ferroelectric Pca2_1 HfO2(111) film sandwiched between Ru(0001) electrodes under short-circuit conditions, 6 cation planes thick, hcp Ru strained to fit the film, abrupt single-domain model, polarization counted from cubic fluorite, polarized from bottom to top, with one O vacancy just under cation plane 6 from the bottom (by its place in the cubic fluorite), on a site that is threefold in the bulk, one per 45 Å², neutral cell by r2SCAN+rVV10 (remark: not checked against measurements) -> relaxed vacancy–O nearest-neighbor distance 2.08 Å, relaxed vacancy–Hf nearest-neighbor distance 2.14 Å